| crystal | case | method | remark | result |
|---|---|---|---|---|
| m-HfO2 (111) slab in vacuum (P21/c, 5 cation layers) | with 2 × (O replaced by NH) on each face per 49 Å² cell | r2SCAN+rVV10 | the same calculation in HSE06 missed its lab check; sensitive to the arrangement of H; the k-mesh can miss a band edge | ionisation energy (from the bulk band edge, mean of both faces) 6.34 eV |
| m-Hf0.5Zr0.5O2 (-111) slab in vacuum (P21/c, 5 cation layers) | Hf and Zr in alternate planes, with 1 × (O added as a peroxide) on each face per 44 Å² cell | one-shot HSE06 on r2SCAN+rVV10 orbitals and geometries | not checked against measurements; the k-mesh can miss a band edge | ionisation energy (face with the higher vacuum level) 8.03 eV; ionisation energy (face with the lower vacuum level) 8.00 eV; electron affinity (face with the higher vacuum level) 2.62 eV; electron affinity (face with the lower vacuum level) 2.59 eV; calculated band gap (counting any surface states) 5.41 eV |